Simulation summary

attack of aqueous HF2⁻, accompanied by NH4⁺, that breaks the Ge–Ge bond of the Ge cluster model GeH(OH)2-GeH3, 3 further explicit waters, etchant at 1 mol/L, its parts already together, associative path by ωB97M-V/C-PCM//B3LYP-D4 (remark: this method missed its lab check) → G_rel of the product complex (25 °C, reference: infinitely separated reactants) -15.9 kJ mol⁻¹